Calculated properties

HSE06 predicts that Rh_Ge in ordered GeSe0.25S0.75 in P-1 (an ordered alloy, on the 2i site with 2 S + 1 Se neighbours at a mean 2.48 Å, with the pure elements as reservoirs) (remark: a lower state may be missing; a hybrid suits this metal reservoir poorly; not checked against measurements) has a formation energy for E_F in the middle of the band gap of -0.09 eV, an energetically most favorable charge state, Fermi level halfway between VBM and CBM of 0.00 e, a ΔE_f(q = +1) with the Fermi energy at the VBM of -0.47 eV, a ΔE_f(q = 0) with the Fermi energy at the VBM of -0.09 eV, a ΔE_f(q = -1) with the Fermi energy at the VBM of 0.73 eV and a ΔE_f(q = -3) with the Fermi energy at the VBM of 3.24 eV.

rev-vdW-DF2 predicts that the reaction CC(O)CHC(CF)O* → CC(O)CHC(C)O* + F* on Al/Cu-terminated η2-CuAl(001) (axes b < c < a) (remark: this method missed its lab check; the surface itself rearranges) has a forward activation barrier from the adsorbed reactant of 0.15 eV.

DD-PBE0 gives oxygen vacancy in amorphous SnO2 (mean over sites) (remark: a learned potential made the glass; not checked against measurements; only 6 of 24 sites gave a value; in r2SCAN it would probably ionise first at most sites; a larger cell would probably lower r2SCAN's barrier at most sites) a lowest one-hop vacancy diffusion barrier, q = 0 of 2.16 eV.

r2SCAN with a full core hole gives an O atom (neighbours Zn at 1.91 Å (which has 4 O), In at 2.00 Å (4 O), In at 2.02 Å (5 O)) in amorphous InGaZnO_x (In/Ga/Zn molar ratio 5/1/3) (defect-free, quenched sample 5, 1 eV broadening, energy scale calibrated to ZnO's measured peak) (remark: such values missed their lab check; a learned potential made the glass) an O K-edge XANES onset energy at σ = 0.25 Mb of 531.45 eV, an O K-edge XAS intensity-weighted average energy (IWAE, 528–548 eV) of 538.52 eV, an E_peak (O K-edge XAS, peak 1 of 3) of 533.1 eV, a position of the 2nd of 3 oxygen K-edge absorption peaks of 537.1 eV and an O K-edge XANES peak position (peak 3 of 3) of 546.2 eV.

r2SCAN predicts that cleavage along a (111) plane doped with As at Si sites in elemental silicon in Fd-3m (7.8 As per nm² or 1 per primitive cell of the plane, neutral cell, cut between atomic planes 2.36 Å apart) (remark: the guests' form in the crystal is probably only metastable) has an energy per unit area to pull the two half-crystals rigidly apart by 0.25 Å of 0.138 J/m2, an energy per unit area to pull the two half-crystals rigidly apart by 0.45 Å of 0.262 J/m2, an energy per unit area to pull the two half-crystals rigidly apart by 0.65 Å of 0.366 J/m2, an energy per unit area to pull the two half-crystals rigidly apart by 0.9 Å of 0.464 J/m2, an energy per unit area to pull the two half-crystals rigidly apart by 1.4 Å of 0.549 J/m2 and an energy per unit area to pull the two half-crystals rigidly apart by 2.2 Å of 0.600 J/m2.

HSE06//r2SCAN+rVV10 predicts that the reaction N(surface) + 3/2 F2(g) → 3 F(surface) + 1/2 N2(g) on GaN(0001) with a 3:4 F:top-layer Ga ratio, after substitution of 3.8 N nm⁻² by 3 F apiece (1.05 nm² cell) (remark: not checked against measurements; a rebuilt layer, which a real surface needn't reach; the polar slab has an unscreened field) has an average reaction energy from zero to this coverage of -9.85 eV.

optB86b-vdW predicts that WS2, 6 layers, stacked AbA BcB AbA CaC BcB CaC (sites lettered from the bottom, anions in capitals) (remark: not checked against measurements; this method probably binds layers somewhat too strongly) has a binding energy per pair of adjacent layers of 25.14 meV/Å^2.

PBE0-D3(BJ) on r2SCAN+rVV10 geometries predicts that the reaction Si-N + H2 → Si-H + H-N of one molecule with one Si-N bond in Hf2Si2O5N2 (amorphous) (at one 1.68 Å bond picked as typical, with the attacked Si bonded to 2 O and 2 N, and the leaving N to 2 Si and 1 Hf at angles of 126° and 134° to the bond) (remark: barely checked against measurements; a learned potential made the glass; probably about 0.2 eV too low, to judge by coupled cluster on molecules; the search is unsure in glasses with a metal; the attacked bond doesn't fully break; a higher saddle may lie on the way) has a transition state energy E_TS (referenced to the free gas and pristine glass) of 2.68 eV and an activation energy relative to the molecule's lowest-energy state next to the bond of 1.84 eV.

LAK on r2SCAN geometries predicts that amorphous In-Ga-O with In:Ga = 1:2 (defect-free) (remark: such values missed their lab check, which had only other elements; a learned potential made the glass) has an ensemble average of the mean ¹¹⁵In C_Q magnitude over 8 quenched structures of 218 MHz, a smallest site-averaged ¹¹⁵In C_Q magnitude among 8 quenched models of 203 MHz, an average absolute indium-115 quadrupole coupling constant C_Q (largest of 8 quenched samples) of 238 MHz and a 1σ scatter of the mean quadrupole coupling constant magnitude C_Q of ¹¹⁵In over 8 quenched samples of 12 MHz.

r2SCAN with semicore states predicts that an O atom (bonded to 1 Ga and 2 Zn at 1.88 to 1.95 Å) in amorphous Ga-Zn-O with Ga:Zn = 1:5 (defect-free, quenched sample 5) (remark: such values missed their lab check; a learned potential made the glass) has a nuclear quadrupole coupling constant C_Q of ¹⁷O of 4.63 MHz.

r2SCAN predicts that Ge on Al's site next to Mg on Al's site in wurtzite AlN in P63mc (charge 0) (remark: such values missed their lab check) has an initial-state N 1s BE shift vs. pristine bulk (one atom, 1.1 Å from defect center) of 0.31 eV, an initial-state N 1s BE shift vs. pristine bulk (one atom, 2.4 Å from defect center) of 0.95 eV, an initial-state N 1s ΔBE referenced to the defect-free host (1 atom, distance to defect center 2.5 Å, algebraic minimum over 2 nonequivalent sites at that distance) of -0.74 eV, an initial-state chemical shift of the nitrogen 1s binding energy, referenced to the perfect lattice, for the atom with the higher value of 2 distinct kinds lying 2.5 Å from the centre of the defect of 0.92 eV, an initial-state N 1s BE shift vs. pristine bulk (one atom, 2.6 Å from defect center) of -0.62 eV and an initial-state N 1s BE shift vs. pristine bulk (one atom, 3.3 Å from defect center) of 0.89 eV.

HISS gives O interstitial in an amorphous Ga-Zn mixed oxide (Ga:Zn = 1:1 by moles of metal) (at a site where it rests at charge 0 as a peroxide ion, with O bonded to Ga at 1.92 Å, Ga at 1.93 Å, and O bonded to Zn at 2.04 Å, Zn at 2.13 Å, Fermi level at the conduction band minimum, against ½O2) (remark: a learned potential made the glass; not checked against measurements, and a related check on crystals missed; one site in one model; may include the glass's own relaxation; includes a lasting rearrangement of the glass) a formation energy at charge -2 of -2.68 eV.

harmonic transition-state theory on RPBE//rev-vdW-DF2 gives the reaction chd* → cyclo[CH2CHCHCHCHCH]* + H* on Rh(111) precovered with 2.5 Me-amd per nm² (1.57 nm² cell, Me-amd: N,N'-dimethylacetamidinate, chd: 1,3-cyclohexadiene) (remark: may be too fast, as any rise to the separated fragments isn't counted; the reactant is unbound in this method, so this means little) a log₁₀ of the forward rate constant k_f (s⁻¹) at 200 °C of 9.5, a log₁₀ of the forward rate constant k_f (s⁻¹) at 300 °C of 10.1 and a log₁₀ of the forward rate constant k_f (s⁻¹) at 400 °C of 10.5.

LC-ωPBE predicts that a Si DB with 3 O back-bonds near a nitrided SiO2/Si0.75Ge0.25(110) interface (Si0.75Ge0.25 strained to Si) (6.1 Å into the amorphous SiO2 from interface 1, total charge 0, reaction: Si• + HF → Si-F + H) (remark: one path at one site in one model; the released atom ends up bonded, not free; not checked against measurements) has a transition-state energy, E_TS, with the bare neutral dangling bond and HF in the gas phase as the energy zero of 0.80 eV and a FS energy referenced to the separated reactants, neutral dangling bond and gas-phase HF of -1.82 eV.

DD-PBE0 on HSE06 geometries gives B_C-P_C in 4H-carborundum in P63mc (4H polytype, charge +1, spin 1/2, on the quasi-cubic site of C and the quasi-cubic site of C, about C1 symmetry, nucleus: Si with 3 C at 1.88 to 1.89 Å and 1 B at 1.94 Å, 1.94 Å from the atom with the most spin, mean of 2 alike) a Voronoi spin population of the atom of 0.005 electrons.

HSE06 predicts that interstitial H inside the layer in free-standing monolayer GaS has a ground-state charge for electron chemical potential at midgap of 1 e, a stable charge state, max. of 1 e and a most negative thermodynamically stable charge of -1 e.

HSE06 predicts that F_O-Zr_Hf in ferroelectric orthorhombic hafnium(IV) oxide (charge 0, spin 1/2, on the O site with 3 Hf at a mean 2.10 Å, about C1 symmetry, nucleus: Zr with 6 O at 2.10 to 2.38 Å and 1 F at 2.21 Å, part of the defect and with the most spin) (remark: not checked against measurements; the electron may be partly the host's own) has a ⁹¹Zr nuclear quadrupole coupling constant (NQCC) of 25.5 MHz and a nuclear quadrupole coupling asymmetry η of 0.33.

HSE06 on r2SCAN geometries predicts that an O atom (bonded to 1 Ga and 2 Zn; 3.01 Å from the defect) at interstitial H (charge +1; as a hydroxyl; nearest metals Ga at 2.6 Å, Zn at 2.6 Å, In at 2.7 Å, In at 2.7 Å and In at 2.7 Å) in amorphous In-Ga-Zn oxide (In:Ga:Zn = 2:3:1) (remark: such values missed their lab check; a learned potential made the glass; the structure isn't a minimum in HSE06; includes a lasting rearrangement of the glass) has a nuclear quadrupole coupling constant C_Q of ¹⁷O of 3.81 MHz.

rev-vdW-DF2 predicts that the band of the bend of CH bonded to two C and Co (the 6th highest in wavenumber of 6 such; 4 modes per cell) at the reacting site after the step CoCp(CO)2 → Co(C5H5)(CO)* + CO* on pristine Ir(111) (1.0 nm² cell) (remark: such values missed their lab check in r2SCAN+rVV10; the product may have lower forms) has an ω_harm (intensity-weighted mean) of 826 cm⁻¹.

r2SCAN predicts that Nb-doped α-Ga2O3 (R-3c) with 6.25% of the Ga sites substituted (2.6×10²¹ cm⁻³) (periodic array of neutral dopants, at the undoped r2SCAN lattice, no spin-orbit coupling) (remark: not checked against measurements; dopant states pin the Fermi level, so the carrier count is an estimate) has a mean energy of the second-lowest minority-spin Nb d level in the conduction band above the valence band edge of 6.33 eV, a minimum of the second-lowest minority-spin Nb d-derived conduction-band level relative to the valence band maximum of 6.11 eV, an upper edge of the second-lowest minority-spin Nb d level in the conduction band relative to the VBM of 6.69 eV, a filling of the second minority-spin Nb d level counted up from the lowest, in the conduction band of 0.0 % and a Nb weight of the second-lowest minority-spin Nb d state in the conduction band of 64 %.

r2SCAN gives Fe_Si in sinoite (disilicon dinitride oxide) (net spin 5 μB at charge -1 and 4 μB at charge -2) (remark: such values missed their lab check) a photoluminescence linewidth at 0 K for recombination of a valence-band hole with the defect in charge state -2 of 0.54 eV.

LAK on r2SCAN geometries predicts that an O atom (bonded to 1 In and 2 Ga; to 1 In, 2 Ga and 1 Zn without the defect; 3.29 Å from the defect) at an O vacancy with one H 2.3 Å away (charge +1; as H on metal; the missing O was bonded to 1 In, 1 Ga and 1 Zn; the metals nearest to the vacant site are In at 2.1 Å, Zn at 2.4 Å, Ga at 3.3 Å, In at 3.5 Å and Zn at 3.7 Å) in amorphous InGaZnO4 with a low mass density of 5.24 g cm⁻³ (remark: such values missed their lab check; a learned potential made the glass; includes a lasting rearrangement of the glass) has a nuclear quadrupole coupling constant C_Q of ¹⁷O of 3.78 MHz.

PBEsol ΔSCF on r2SCAN+rVV10 geometries predicts that a C atom (in C4H12NO3Si; bonded to 2 H, N and C; one of 2 alike) of the adsorbed product of the step O-SiH2(NEt2)* + O3 → O-SiH(NEt2)(OOOH)* (earlier: SiH2(NEt2)2 binds at O-H and loses NEt2 as HNEt2) on hydroxylated α-cristobalite SiO2(101) (single silanols, 4.9 OH/nm²) (coverage 0.61 per nm²) (remark: not checked against measurements; the product may have lower forms) has a C 1s binding energy shift relative to the C bonded to 2 H, N and C in SiH2(NEt2)2 vapor of -0.04 eV.

ωB97X-D3(BJ) gives the transition state of the gas-phase protolysis SnH2(CH3)2 + H2 → SnH3(CH3) + CH4 (singlet path) a length of the developing hydrogen–carbon bond of 1.39 Å and a Mayer bond order of the forming H-C bond of 0.37.

RPBE on r2SCAN geometries gives calcium impurity atoms dissolved in ruthenium monoaluminide in Pm-3m (rich limits set by the pure elements or spontaneous vacancies, ignoring other compounds) (remark: the same calculation in r2SCAN missed its lab check; this route is in doubt) an equilibrium activation energy Q for diffusion via Ru vacancies in the Ru-rich limit, measured from its lowest-energy site of 3.45 eV, an activation energy for Al-vacancy-mediated diffusion at equilibrium under Ru-rich conditions, referenced to the most stable site of 4.97 eV, an activation energy for Ru-vacancy-mediated diffusion at equilibrium under Al-rich conditions, referenced to the most stable site of 2.09 eV and an equilibrium activation energy Q for diffusion via Al vacancies in the Al-rich limit, measured from its lowest-energy site of 8.69 eV.

PBEsol on r2SCAN geometries predicts that an extra Ti atom in amorphous HfO2 (mean over cells' lowest sites) (remark: not checked against measurements; a learned potential made the glass; an electronic state is unsure; charge or spin leaves the guest in some cells; this method may prefer other sites) has a trap level E_t − E_v (2+/+) of 2.89 eV.

HSE06 on r2SCAN+rVV10 geometries predicts that P42/nmc tetragonal Hf0.5Zr0.5O2 containing 6.25% yttrium and 6.25% phosphorus on the metal sites (stress-free, one quasi-random Hf14Zr14Y2P2O64 cell) (remark: not checked against measurements; the tetragonal cell is distorted, and is tetragonal only on average) has an E_HOMO − E_HOMO(polar Pca2_1 phase), anion-aligned of -0.24 eV and a conduction-band offset relative to the polar Pca21 phase (anion-aligned) of 0.08 eV.

r2SCAN predicts that a near-interface Si2O≡Si• center with added S in HfO2/Si(001) (0.5 Å into the Si from interface 1, the upper (001) face of Si against HfO2) (remark: one site in one model; one charge is only metastable; a lower structure may be missing; the passivant also bonds to other atoms; the same calculation in HSE06 missed its lab check) has an E(0/-1) − E_V, with E_V of Si of -0.02 eV.

r2SCAN+rVV10 gives the band of the antisymmetric deformation of CH3 bonded to Si (2 modes per cell) at the reacting site after the step SiHMe3 → SiMe3* + H* on pristine Mo(110) (1.1 nm² cell) (remark: not checked against measurements; the product may have lower forms) a surface-normal component of the infrared intensity per cell of 0.5 km/mol.

HSE06 predicts that C_O-V_O in monoclinic gallium sesquioxide (on the O site with 3 Ga neighbours at a mean 1.91 Å and the O site with 4 Ga neighbours at a mean 2.01 Å, net spin 1 μB at charge +1 and 0 μB at charge 0, in a metastable form at charge +1) (remark: one charge is never the lowest (negative U); such values missed their lab check) has a structural relaxation energy of the q = +1 state from the atomic positions of the q = 0 state of 1.17 eV, an electron–phonon coupling strength (Huang–Rhys factor) in charge state +1, from the geometry of charge state 0 of 32, an effective phonon frequency ħΩ for charge state +1 in the +1/0 configuration coordinate diagram of 31 meV, a structural relaxation energy of the q = 0 state from the atomic positions of the q = +1 state of 1.33 eV, an electron–phonon coupling strength (Huang–Rhys factor) in charge state 0, from the geometry of charge state +1 of 32 and an effective phonon frequency ħΩ for charge state 0 in the +1/0 configuration coordinate diagram of 37 meV.

r2SCAN (VASP) predicts that Te on Au's site at the coherent twin boundary on (111) in Au in Fm-3m has a Q_Bader(Te), site nearest the fault plane of 0.4 e, a minimum Te–Au separation for the site nearest the fault plane of 2.984 Å, a distance of the Te atom from its nominal position when occupying the site nearest the fault plane of 0.00 Å, a Bader charge on Te in the bulk-like region far from the fault of 0.4 e, a shortest nearest-neighbour distance d(Te–Au) at a site remote from the fault of 2.974 Å and an off-site shift Δr(Te) at a site remote from the fault of 0.00 Å.

r2SCAN on HSE06 geometries predicts that Ge_La-V_La in A-lanthanum sesquioxide (charge -1, spin 1/2, about C1 symmetry, nucleus: La with 7 O at 2.33 to 2.73 Å, 2.59 Å from the atom with the most spin) (remark: this charge is never the stable one; the isotropic part lacks core polarization) has an A_iso(¹³⁹La) of 12.5 MHz and an anisotropic ¹³⁹La hyperfine coupling constant b (A∥ = a + 2b) of 25.8 MHz.